According to PBE0-D3(BJ)//ωB97X-D3(BJ), gaseous RuOF3⁻ (singlet, anion of: trifluorooxoruthenium) (remark: a ground state's spin is unsure) has an E(triplet) − E(singlet) of 0.08 eV and a quintet energy relative to the singlet without ZPE or thermal corrections of 0.15 eV.
According to r²SCAN-D4//ωB97X-D3(BJ), gaseous TaCl2(NH2) (name: amidodichlorotantalum) (remark: a ground state's spin is unsure) has an E(triplet) − E(singlet) of 0.01 eV.
At the ωB97M-V//ωB97X-D3(BJ) level, gaseous Zn(EtCp)⁺ (singlet, cation of: (ethylcyclopentadienyl)zinc) shows an E(triplet) − E(singlet) of 0.47 eV.
At the PBE0-D3(BJ)//ωB97X-D3(BJ) level, gaseous Ni(N2) (name: (dinitrogen)nickel) shows an E(triplet) − E(singlet) of 0.26 eV.
According to ωB97M-V//ωB97X-D3(BJ), gaseous HfCpBr (name: bromo(cyclopentadienyl)hafnium) (remark: a ground state's spin is unsure; spin-contaminated) has an E(triplet) − E(singlet) of 0.23 eV.
According to PBE0-D3(BJ)//ωB97X-D3(BJ), gaseous IrMeCl3⁺ (singlet, cation of: trichloro(methyl)iridium) has an E(triplet) − E(singlet) of 0.32 eV.
According to r²SCAN-D4//ωB97X-D3(BJ), gaseous IrS2⁺ (singlet, rearranged, cation of: iridium disulfide) (remark: a ground state's spin is unsure) has an E(triplet) − E(singlet) of 0.05 eV.
At the B2GP-PLYP-D3(BJ)//ωB97X-D3(BJ) level, gaseous Rh(NMe2)2⁺ (singlet, cation of: bis(dimethylamido)rhodium) (remark: a ground state's spin is unsure) shows an E(triplet) − E(singlet) of -0.07 eV and a quintet energy relative to the singlet without ZPE or thermal corrections of 0.11 eV.
According to PBE0-D3(BJ)//ωB97X-D3(BJ), gaseous WMe5⁺ (singlet, cation of: pentamethyltungsten) has an E(triplet) − E(singlet) of 0.53 eV.
At the r²SCAN-D4//ωB97X-D3(BJ) level, gaseous RhCl4⁺ (singlet, cation of: rhodium tetrachloride) shows an E(triplet) − E(singlet) of 0.38 eV.
At the B2GP-PLYP-D3(BJ)//ωB97X-D3(BJ) level, gaseous Y(iPr-fmd)2⁻ (singlet, anion of: bis(N,N'-diisopropylformamidinato)yttrium) (remark: a ground state's spin is unsure; more diffuse functions might bind the anion more; the ion is at best metastable) shows an E(triplet) − E(singlet) of 0.27 eV.
According to B2GP-PLYP-D3(BJ)//ωB97X-D3(BJ), gaseous Zn(NHMe)⁺ (singlet, cation of: (methylamido)zinc) (remark: a ground state's spin is unsure; the ion is at best metastable) has an E(triplet) − E(singlet) of 0.15 eV.
According to PBE0-D3(BJ)//ωB97X-D3(BJ), gaseous RuOF2 (name: difluorooxoruthenium) has an E(triplet) − E(singlet) of 0.01 eV.
According to r²SCAN-D4//ωB97X-D3(BJ), gaseous MoO(NH2)2 (name: diamidooxomolybdenum) (remark: a ground state's spin is unsure) has an E(triplet) − E(singlet) of -0.09 eV.
At the B2GP-PLYP-D3(BJ)//ωB97X-D3(BJ) level, gaseous HfCp2Br⁻ (singlet, anion of: bromobis(cyclopentadienyl)hafnium) shows an E(triplet) − E(singlet) of 0.28 eV.
According to r²SCAN-D4//ωB97X-D3(BJ), gaseous IrCl3Br⁺ (singlet, cation of: bromotrichloroiridium) has an E(triplet) − E(singlet) of 0.40 eV.
According to B2GP-PLYP-D3(BJ)//ωB97X-D3(BJ), gaseous LaCl (name: lanthanum monochloride) (remark: a ground state's spin is unsure) has an E(triplet) − E(singlet) of 0.10 eV.
According to PBE0-D3(BJ)//ωB97X-D3(BJ), gaseous SiCp⁻ (singlet, rearranged, anion of: (cyclopentadienyl)silicon) (remark: a ground state's spin is unsure) has an E(triplet) − E(singlet) of 0.05 eV.
According to B2GP-PLYP-D3(BJ)//ωB97X-D3(BJ), gaseous MoBr5⁺ (singlet, cation of: molybdenum pentabromide) (remark: a ground state's spin is unsure) has an E(triplet) − E(singlet) of 0.70 eV.
At the B2GP-PLYP-D3(BJ)//ωB97X-D3(BJ) level, gaseous RuO2(OH)⁺ (singlet, cation of: hydroxodioxoruthenium) shows an E(triplet) − E(singlet) of 1.53 eV.
At the B2GP-PLYP-D3(BJ)//ωB97X-D3(BJ) level, gaseous TiF3(NH3)⁻ (singlet, in loosely held pieces, anion of: amminetrifluorotitanium) (remark: a ground state's spin is unsure) shows an E(triplet) − E(singlet) of -0.08 eV.
At the ωB97M-V//ωB97X-D3(BJ) level, gaseous Ti(OMe)3⁻ (singlet, anion of: trimethoxotitanium) (remark: more diffuse functions might bind the anion more) shows an E(triplet) − E(singlet) of 0.28 eV.
At the B2GP-PLYP-D3(BJ)//ωB97X-D3(BJ) level, gaseous Co(CO)2⁻ (singlet, anion of: dicarbonylcobalt) (remark: a ground state's spin is unsure) shows an E(triplet) − E(singlet) of -0.11 eV.
According to B2GP-PLYP-D3(BJ)//ωB97X-D3(BJ), gaseous VOBr2⁺ (singlet, cation of: dibromooxovanadium) has an E(triplet) − E(singlet) of 1.54 eV.
According to r²SCAN-D4//ωB97X-D3(BJ), gaseous YCp2⁻ (singlet, anion of: bis(cyclopentadienyl)yttrium) has an E(triplet) − E(singlet) of 0.02 eV.
According to PBE0-D3(BJ)//ωB97X-D3(BJ), gaseous RuOCl3⁻ (singlet, anion of: trichlorooxoruthenium) has an E(triplet) − E(singlet) of 0.44 eV.
According to B2GP-PLYP-D3(BJ)//ωB97X-D3(BJ), gaseous ZrCp2Me⁻ (singlet, anion of: bis(cyclopentadienyl)(methyl)zirconium) (remark: a ground state's spin is unsure) has an E(triplet) − E(singlet) of 0.11 eV.
At the PBE0-D3(BJ)//ωB97X-D3(BJ) level, gaseous Nb(NtBu)F2⁻ (singlet, anion of: (tert-butylimido)difluoroniobium) shows an E(triplet) − E(singlet) of 0.14 eV.
At the B2GP-PLYP-D3(BJ)//ωB97X-D3(BJ) level, gaseous ScH2⁻ (singlet, anion of: scandium dihydride) shows an E(triplet) − E(singlet) of 0.16 eV.
At the B2GP-PLYP-D3(BJ)//ωB97X-D3(BJ) level, gaseous WO2I⁻ (singlet, anion of: iododioxotungsten) shows an E(triplet) − E(singlet) of 0.24 eV.
According to B2GP-PLYP-D3(BJ)//ωB97X-D3(BJ), gaseous MoCl5(SMe2)⁺ (singlet, cation of: pentachloro(dimethyl sulfide)molybdenum) (remark: a ground state's spin is unsure) has an E(triplet) − E(singlet) of 0.73 eV.
At the ωB97M-V//ωB97X-D3(BJ) level, gaseous Ir(dmae) (name: (2-dimethylaminoethoxo)iridium) shows an E(triplet) − E(singlet) of 0.24 eV.